BaGe<sub>3</sub>TeSe<sub>3</sub> (No. 8) by DFT (PBEsol) (remark: doubtful: the cell and its end members may not have kept one structure) -> enthalpy of mixing ΔH<sub>mix</sub> from the Pm end members BaGe<sub>3</sub>Se<sub>4</sub> and BaGe<sub>3</sub>Te<sub>4</sub> 35.27 meV per atom